Calculated properties

ordered In0.25Al0.75N in Cm, monoclinic, substitutional Mn on the In site
functional: r2SCAN with HSE06 band edges
number of unpaired electrons (q = +2): 2
number of unpaired electrons (q = +1): 3
number of unpaired electrons (q = 0): 4
number of unpaired electrons (q = -1): 5

ordered Hf0.875Zr0.125O2 in P-1, triclinic, substitutional Nb on the Zr site
functional: r2SCAN with HSE06 band edges
number of unpaired electrons (q = +1): 0.00
number of unpaired electrons (q = 0): 1
number of unpaired electrons (q = -1): 2

LaCuS2 in P21/c, monoclinic, substitutional Co on the Cu site
functional: r2SCAN with HSE06 band edges
number of unpaired electrons (q = +1): 3
number of unpaired electrons (q = 0): 2
number of unpaired electrons (q = -1): 1

T-yttrium tantalate, Y monovacancy
functional: r2SCAN with HSE06 band edges
remark: further charges may be stable
number of unpaired electrons (q = +3): 0.00
number of unpaired electrons (q = +2): 1
number of unpaired electrons (q = +1): 2
number of unpaired electrons (q = 0): 1
number of unpaired electrons (q = -2): 1
number of unpaired electrons (q = -3): 0.00

ZnSc2S4 in Fd-3m, cubic, interstitial Sc
functional: r2SCAN with HSE06 band edges
remark: further charges may be stable
number of unpaired electrons (q = +3): 0.00
number of unpaired electrons (q = +2): 1
number of unpaired electrons (q = +1): 0.00

Cs2NaErCl6 in Fm-3m, cubic, substitutional O on the Cl site
functional: r2SCAN+rVV10 with HSE06 band edges
number of unpaired electrons (q = +1): 0.00
number of unpaired electrons (q = 0): 1
number of unpaired electrons (q = -1): 0.00

Li2B6O9F2 in Cc, monoclinic, interstitial B
functional: r2SCAN with HSE06 band edges
remark: further charges may be stable
number of unpaired electrons (q = +3): 0.00
number of unpaired electrons (q = +1): 0.00
number of unpaired electrons (q = 0): 1
number of unpaired electrons (q = -1): 0.00

Ba4Ga2O7 in P21/c, monoclinic, substitutional C on the O site, position 2a, x/a = 0, y/b = 0, z/c = 0
functional: r2SCAN with HSE06 band edges
number of unpaired electrons (q = +4): 0.00
number of unpaired electrons (q = +2): 0.00
number of unpaired electrons (q = +1): 1
number of unpaired electrons (q = 0): 0.00
number of unpaired electrons (q = -1): 1
number of unpaired electrons (q = -2): 0.00

Sr2InTaO6 in C2/m, monoclinic, In monovacancy
functional: r2SCAN with HSE06 band edges
remark: further charges may be stable
number of unpaired electrons (q = +3): 0.00
number of unpaired electrons (q = +2): 1
number of unpaired electrons (q = +1): 0.00
number of unpaired electrons (q = -3): 0.00

CuCdGaS3 in Cm, monoclinic, Cu-on-Ga antisite
functional: r2SCAN with HSE06 band edges
remark: further charges may be stable
number of unpaired electrons (q = 0): 0.00
number of unpaired electrons (q = -1): 1
number of unpaired electrons (q = -2): 0.00

antifluorite sodium selenide, substitutional O on the Se site
functional: r2SCAN+rVV10 with HSE06 band edges
number of unpaired electrons (q = +1): 1
number of unpaired electrons (q = 0): 0.00

Mg2Al2Se5 in P-3m1, trigonal, substitutional Be on the Al site
functional: r2SCAN+rVV10 with HSE06 band edges
remark: further charges may be stable
number of unpaired electrons (q = 0): 1
number of unpaired electrons (q = -1): 0.00

hexagonal antiperovskite Ba3SbN in P63/mmc, hexagonal, interstitial Ba
functional: r2SCAN+rVV10 with HSE06 band edges
remark: further charges may be stable
number of unpaired electrons (q = +2): 0.00
number of unpaired electrons (q = +1): 1

TiSiO4 (titanium orthosilicate) in F-43m, cubic, H interstitial defect
functional: r2SCAN with HSE06 band edges
number of unpaired electrons (q = +1): 0.00
number of unpaired electrons (q = 0): 1
number of unpaired electrons (q = -1): 0.00

LaNb7O12 in P21/c, monoclinic, Nb monovacancy, reduced coordinates (0.16, 0.13, 0.62), position 4e
functional: r2SCAN with HSE06 band edges
number of unpaired electrons (q = -1): 2
number of unpaired electrons (q = -2): 1
number of unpaired electrons (q = -3): 0.00

CsLiHgS2 in Cmme, Cs vacancy
functional: r2SCAN+rVV10 with HSE06 band edges
remark: further charges may be stable
number of unpaired electrons (q = 0): 1
number of unpaired electrons (q = -1): 0.00

wadeite (K2ZrSi3O9), K monovacancy
functional: r2SCAN with HSE06 band edges
remark: further charges may be stable
number of unpaired electrons (q = 0): 1
number of unpaired electrons (q = -1): 0.00

TaVO5 in P21/c, Ti on Ta's site, site 4e at 0.44 0.75 0.8
functional: r2SCAN with HSE06 band edges
number of unpaired electrons (q = +3): 0.00
number of unpaired electrons (q = +1): 0.00
number of unpaired electrons (q = -1): 0.00

Li3AlN2 in Ia-3, Al on N's site, site 24d at 0.22 0 0.25
functional: r2SCAN with HSE06 band edges
remark: further charges may be stable
number of unpaired electrons (q = +4): 0.00
number of unpaired electrons (q = +3): 1
number of unpaired electrons (q = 0): 2
number of unpaired electrons (q = -1): 1

BaSr2AlO4F in I4/mcm, tetragonal, substitutional S on the F site
functional: r2SCAN with HSE06 band edges
number of unpaired electrons (q = 0): 1
number of unpaired electrons (q = -1): 0.00

Cs2RbInP2 in Ibam, orthorhombic, substitutional Sn on the In site
functional: r2SCAN+rVV10 with HSE06 band edges
remark: further charges may be stable
number of unpaired electrons (q = +1): 0.00
number of unpaired electrons (q = 0): 1

CuScSb2S5 in Cmc21, Co on Sc's site
functional: r2SCAN+rVV10 with HSE06 band edges
number of unpaired electrons (q = +1): 1
number of unpaired electrons (q = 0): 0.00
number of unpaired electrons (q = -1): 3
number of unpaired electrons (q = -2): 2

Zn4B6O13 in I-43m, cubic, substitutional Mn on the Zn site
functional: r2SCAN with HSE06 band edges
number of unpaired electrons (q = +2): 3
number of unpaired electrons (q = +1): 4
number of unpaired electrons (q = 0): 5

strontianite (SrCO3) in Pnma, O vacancy, site 8d at 0.09 0.03 0.82
functional: r2SCAN with HSE06 band edges
number of unpaired electrons (q = +2): 0.00
number of unpaired electrons (q = +1): 1
number of unpaired electrons (q = 0): 0.00
number of unpaired electrons (q = -1): 1
number of unpaired electrons (q = -2): 0.00

C6H7BrO3 in P212121, Cl on O's site, site 4a at 0.18 0.53 0.74
functional: r2SCAN+rVV10 with HSE06 band edges
number of unpaired electrons (q = +1): 0.00
number of unpaired electrons (q = 0): 1
number of unpaired electrons (q = -1): 0.00

Ag2ZnIn2S5 in Cm, monoclinic, S monovacancy, position 2a, x/a = 0.71, y/b = 0, z/c = 0.47
functional: r2SCAN with HSE06 band edges
number of unpaired electrons (q = +2): 0.00
number of unpaired electrons (q = 0): 0.00
number of unpaired electrons (q = -1): 1

K3Al2As3 in P21/m, As vacancy, site 2e at 0.67 0.25 0.26
functional: r2SCAN+rVV10 with HSE06 band edges
number of unpaired electrons (q = +1): 0.00
number of unpaired electrons (q = 0): 1
number of unpaired electrons (q = -1): 0.00
number of unpaired electrons (q = -2): 1

KTaS5 in P21/c, monoclinic, substitutional P on the S site, reduced coordinates (0.45, 0.08, 0.05), position 4e
functional: r2SCAN with HSE06 band edges
number of unpaired electrons (q = +1): 0.00
number of unpaired electrons (q = 0): 1
number of unpaired electrons (q = -1): 0.00

Sc3GaO6 in R-3, rhombohedral, Ga monovacancy, site multiplicity 3, Wyckoff letter b, coordinates 0, 0, 0.5
functional: r2SCAN with HSE06 band edges
number of unpaired electrons (q = -2): 1
number of unpaired electrons (q = -3): 0.00

ordered CdTe0.75Se0.25 in Pmm2, orthorhombic, interstitial Se
functional: r2SCAN+rVV10 with HSE06 band edges
number of unpaired electrons (q = +1): 1
number of unpaired electrons (q = 0): 0.00

CuP10 in P-1, triclinic, P monovacancy, crystallographic site 2i, (x, y, z) = (0.17, 0.13, 0.01)
functional: r2SCAN+rVV10 with HSE06 band edges
number of unpaired electrons (q = +1): 0.00
number of unpaired electrons (q = 0): 1
number of unpaired electrons (q = -1): 0.00

chalcopyrite In0.5Ga0.5As, As-on-In antisite
functional: r2SCAN+rVV10 with HSE06 band edges
number of unpaired electrons (q = +2): 0.00
number of unpaired electrons (q = +1): 1
number of unpaired electrons (q = 0): 0.00